First-principles data

formula & symmetry & theory & compression modulus [GPa] \\
\hline
Ge2 Ni1 Ru1 Sc1 & I$\bar{4}$m2 & SevenNet-0 (machine-learned potential) & 128 \\